Simulation summary

According to r2SCAN, Mg3Rh2CuIn3 (space group P-62m) has a heat of formation of -0.32 eV atom⁻¹.

According to HSE06, Ti4AlC2Se (space group P-6m2) has a heat of formation of -1.02 eV atom⁻¹.

At the LDA level, VW3CN3 (space group Amm2) (remark: doubtful: it includes the strain energy of another functional's geometry) shows a heat of formation of -0.74 eV atom⁻¹.

According to r2SCAN, BaLaMnO4 (space group I4mm) has a heat of formation of -2.95 eV atom⁻¹.